Calculated properties

Within r2SCAN, Sr₃PbH₂ (Cmcm, #63) is found to have a calculated E_gap of 0.40 eV.

Within r2SCAN, Mg₃Pt₃Cu₂ (Immm, #71) is found to have an E_form of -0.60 eV/atom.

Within HSE06, Y₃ScO₆ (R3̄, #148) (under 16 GPa) is found to have a cell length a of 9.191 Å, a lattice constant c of 10.56 Å, a density of 5.256 g/cc, an avg. NN distance rNN of 2.089 Å, a minimum first-shell distance around Sc of 2.046 Å and a longest Sc–X distance (X = first-shell neighbor) of 2.081 Å.

Within PET-OMAD-S (machine-learned potential), YPt₂Sn (P6₃/mmc, #194) (+3% [11̄00] uniaxial strain) is found to have a volume of 19.9 Å^3/atom.

Within PBEsol, manganese dihydride (Pbcn, #60) (same cell size and shape as MgH₂) is found to have a DOS within ~0.4 eV of EF of 0.470 states/eV per atom, a near-EF spin polarization of -49.45 % and a maximum site-projected spin moment of 3.518 Bohr magnetons.

RbMgCrF₆ (P312, #149) was studied in LDA (remark: doubtful: it includes the strain energy of another functional's geometry), where its E_form equals -3.16 eV/atom.

Within r2SCAN, CdZn6Se7 (R3m) (-0.75% biaxial strain in the (0001) plane) is found to have a volume of 23.3 Å^3/atom.

Within MACE-MPA-0 (machine-learned potential), Ca2Ti2O5 (Pmmm) is found to have an E_form of -3.00 eV/atom.